{"compound": "Au₂Rb₅OCl", "space_group": "Immm, #71", "method": "r²SCAN+rVV10", "closest Rb–O contact distance [Å]": 2.63, "closest Rb–Au contact distance [Å]": 3.38, "closest Rb–Cl contact distance [Å]": 3.72}